DFT results

Be2ZnSe3 (Cc), (010) surface, 16.9 Å film; PET-OMAD-S (machine-learned potential); surface energy 0.5 J/m2
barium magnesium bismuth fluoride BaMgBiF (P4/nmm), (1 0 0) surface plane, 11.6-Å-thick slab; DFT-PBEsol; surface energy 0.6 J/m2
MgZr2Pt (P4mm), (110) surface, 4.7 Å film; DFT-PBEsol; surface energy 1.5 J/m2
intermetallic Fe2PtNi4 (Cm), (0 1 0) surface plane, 6.4-Å-thick slab; DFT-PBEsol; surface energy 2.5 J/m2
delafossite ScCuO2 (R-3m), (11-20) surface plane, 4.8-Å-thick slab; rigid-ion Morse (force field); surface energy 1.2 J/m2
scandium silver selenide ScAgSe2 (P-3m1), (10-10) surface plane, 6.7-Å-thick slab; DFT (LDA) (remark: doubtful: it includes the strain energy of another functional's geometry); surface energy 0.7 J/m2
Ra2GeO4 (I4/mmm), (0 0 1) surface plane, 13.3-Å-thick slab; hybrid DFT (HSE06); surface energy 0.2 J/m2
NbAu2 (P6/mmm), (11-20) surface, 11.6 Å film; hybrid DFT (HSE06) (remark: doubtful: it includes the strain energy of another functional's geometry); surface energy 2.0 J/m2
barium cobalt silicide BaCo2Si2 (I4/mmm), (1 0 1) surface plane, 11.1-Å-thick slab; DFT (r2SCAN); surface energy 1.5 J/m2
tungsten titanium carbide WTiC2 (P31m), (10-10) surface plane, 14.8-Å-thick slab; DFT-PBEsol; surface energy 1.9 J/m2
α-osmium tetraphosphide, (0 1 0) surface plane, 18.7-Å-thick slab; DFT (r2SCAN); surface energy 1.6 J/m2
intermetallic V7Mo2 (C2/m), (0 0 1) surface plane, 8.5-Å-thick slab; hybrid DFT (HSE06) (remark: doubtful: it includes the strain energy of another functional's geometry); surface energy 2.9 J/m2
intermetallic Pt2PdSn6 (P-3m1), (10-10) surface plane, 7.9-Å-thick slab; DFT (LDA) (remark: doubtful: it includes the strain energy of another functional's geometry); surface energy 1.0 J/m2
ZrTiGeSi3 (C2), (1 0 0) surface plane, 8.7-Å-thick slab; MACE-MPA-0 (machine-learned potential); surface energy 1.5 J/m2
zirconium titanium chromium nitride Zr2Ti2CrN5 (I4/mmm), (1 1 0) surface plane, 6.6-Å-thick slab; hybrid DFT (HSE06) (remark: doubtful: it includes the strain energy of another functional's geometry); surface energy 1.2 J/m2
Pd7SnGe2 (I4/mmm), (100) surface, 6.0 Å film; DFT-PBEsol; surface energy 1.4 J/m2
BaYPt2 (P4/mmm), (110) surface, 5.0 Å film; hybrid DFT (HSE06) (remark: doubtful: it includes the strain energy of another functional's geometry); surface energy 0.6 J/m2
SrAg2GeSi (I4mm), (1 0 0) surface plane, 6.6-Å-thick slab; PET-OMat-S (machine-learned potential); surface energy 0.8 J/m2
In2AlPSb2 (I-4m2), (1 0 0) surface plane, 8.8-Å-thick slab; r²SCAN+D4; surface energy 0.6 J/m2
hafnium zirconium niobium nitride HfZr3NbN5 (Imm2), (0 1 0) surface plane, 9.0-Å-thick slab; DFT (r2SCAN); surface energy 1.5 J/m2
Ag3Cu7 (Pmmm), (110) surface, 4.0 Å film; DFT (r2SCAN) (remark: doubtful: the cells may differ in a second way, such as a distortion that only some of them made, so their differences needn't come from the stated change); surface energy 1.3 J/m2
Zr2N2Te (P63/mmc), (11-20) surface, 7.3 Å film; DFT (LDA) (remark: doubtful: it includes the strain energy of another functional's geometry); surface energy 1.4 J/m2
LaSc2NO2 (P-3m1), (11-20) surface, 6.4 Å film; DFT-PBEsol; surface energy 2.0 J/m2
scandium palladium phosphide ScPdP (Pnma), (0 0 1) surface plane, 11.2-Å-thick slab; PET-MAD-S 1.6 (machine-learned potential); surface energy 1.8 J/m2